crystal, space group, system, theory, median phonon mean free path for heat conduction [nm], median group speed of heat-conducting phonon modes [km s⁻¹], median relaxation time of heat-carrying phonons [ps]
AgMgGaSe3, Cm, 300 K, r²SCAN+rVV10, 15, 1.7, 8.7
Mn3OF5, C2/m, 600 K, r²SCAN+U, 6.5, 2.7, 1.9
Sr2CoInO5, Cmc21, 300 K, r²SCAN+U, 14, 2.5, 5.4
MnCrSb2O8, Cmmm, 300 K, r²SCAN+U, 49, 3.8, 13
MgAl2O4 spinel, Fd-3m, 600 K, DFT (r2SCAN), 27, 5.6, 4.5
NiV(PO4)2, P21/m, 300 K, r²SCAN+U, 61, 3.6, 16
TaNiS5, Cmcm, 300 K, r²SCAN+rVV10, 52, 2.7, 13
Li4Ta3NbO12, R3, 300 K, DFT (r2SCAN), 24, 3.1, 6.8
BiFePtO6, P-31c, at 600 K, r²SCAN+U, 26, 2.7, 9.2
V2Si4O11, P-1, 600 K, r²SCAN+U, 13, 3.4, 3.2
CsV3O6(SeO3)2, P63, 300 K, DFT (r2SCAN), 23, 1.8, 11
Cu2HgSiSe2S2, Fmm2, at 300 K, DFT (r2SCAN), 18, 1.6, 12